| compound | symmetry | functional | net magnetic moment [μB/atom] |
|---|---|---|---|
| Nb3Re | Immm | GGA-PBEsol | 0.00 |
| CaZnSi | No. 194 | r²SCAN | 0.00 |